Calculated properties

Calculations on one Ar atom in glassy MgSiO3 (at one cell's bottleneck, in a ring of 3 Mg, 3 Si and 6 O atoms, centred 2.03 Å from the nearest atom of the undisturbed glass, closest contact Ar to O 2.45 Å) with r²SCAN+rVV10 (remark: not checked against measurements; a learned potential made the glass; bonds of the glass change; one of the path's saddles is unconfirmed, so the barrier may be too low; a lower path may be missing) yield an Ea for permeation (highest transition state on the easiest route through the glass vs. the free gas) of 3.11 eV, an activation energy for diffusion, from the most stable site to the top of the easiest path through the glass of 2.69 eV and a zero-point contribution to the permeation barrier of 0.03 eV.

Calculations on one NO molecule in porous organosilicate glass (SiCOH) with a CH3:Si ratio of 2:3 (Si27C18O45H54 model) (at one cell's bottleneck, centred 2.6 Å from the nearest atom of the undisturbed glass, closest contact N to H 2.72 Å) with rev-vdW-DF2 on r²SCAN+rVV10 geometries (remark: not checked against measurements; the glass is a bond-switching model; the search can miss sites where the gas takes an electron or reacts; the top is approximate, as no saddle converged) yield an Ea for permeation (highest transition state on the easiest route through the glass vs. the free gas) of -0.14 eV and an activation energy for diffusion, from the most stable site to the top of the easiest path through the glass of 0.10 eV.

Calculations on one Cl2 molecule in glassy GeS2 (at one cell's bottleneck, centred 1.91 Å from the nearest atom of the undisturbed glass, closest contact Cl to S 3.06 Å) with PBE0-D3(BJ) on r²SCAN+rVV10 geometries (remark: not checked against measurements; a learned potential made the glass; for the intact gas, which may also react with the glass) yield an Ea for permeation (highest transition state on the easiest route through the glass vs. the free gas) of 0.82 eV and an activation energy for diffusion, from the most stable site to the top of the easiest path through the glass of 1.24 eV.

With r²SCAN+rVV10, we obtain for one He atom in glassy TiSi2O6 (at one cell's bottleneck, in a ring of 3 Ti, 3 Si and 6 O atoms, centred 2.24 Å from the nearest atom of the undisturbed glass, closest contact He to O 2.38 Å) (remark: not checked against measurements; a learned potential made the glass) an Ea for permeation (highest transition state on the easiest route through the glass vs. the free gas) of 0.27 eV, an activation energy for diffusion, from the most stable site to the top of the easiest path through the glass of 0.31 eV and a zero-point contribution to the permeation barrier of 0.05 eV.

Calculations on one HF molecule in densified glassy SiO2 (at one cell's bottleneck, in a ring of 9 Si and 9 O atoms, centred 1.9 Å from the nearest atom of the undisturbed glass, closest contact H to O 1.55 Å) with PBE0-D3(BJ) on r²SCAN+rVV10 geometries (remark: not checked against measurements; the glass is a bond-switching model; a lower path may be missing) yield an Ea for permeation (highest transition state on the easiest route through the glass vs. the free gas) of 0.69 eV and an activation energy for diffusion, from the most stable site to the top of the easiest path through the glass of 0.99 eV.

With r²SCAN on r²SCAN+rVV10 geometries, we obtain for one triplet O2 molecule in a-SiO_x with x = 1.75 (simulation cell: Si40O70) (at one cell's bottleneck, in a ring of 7 Si and 6 O atoms, centred 2.34 Å from the nearest atom of the undisturbed glass, closest contact O to O 2.63 Å) (remark: not checked against measurements; the glass is a bond-switching model; the search can miss sites where the gas takes an electron or reacts) an Ea for permeation (highest transition state on the easiest route through the glass vs. the free gas) of 0.45 eV and an activation energy for diffusion, from the most stable site to the top of the easiest path through the glass of 0.54 eV.

Calculations on one He atom in glassy LaAlO3 (at one cell's bottleneck, in a ring of 2 Al, 2 La and 4 O atoms, centred 1.83 Å from the nearest atom of the undisturbed glass, closest contact He to O 2.09 Å) with PBE0-D3(BJ) on r²SCAN+rVV10 geometries (remark: not checked against measurements; a learned potential made the glass; the top is approximate, as no saddle converged) yield an Ea for permeation (highest transition state on the easiest route through the glass vs. the free gas) of 1.37 eV and an activation energy for diffusion, from the most stable site to the top of the easiest path through the glass of 1.20 eV.

Calculations on one Ar atom in glassy Na2Si2O5 (at one cell's bottleneck, in a ring of 4 Na, 3 Si and 7 O atoms, centred 0.98 Å from the nearest atom of the undisturbed glass, closest contact Ar to O 2.71 Å) with r²SCAN+rVV10 (remark: not checked against measurements; a learned potential made the glass; bonds of the glass change) yield an Ea for permeation (highest transition state on the easiest route through the glass vs. the free gas) of 1.61 eV, an activation energy for diffusion, from the most stable site to the top of the easiest path through the glass of 1.58 eV and a zero-point contribution to the permeation barrier of 0.02 eV.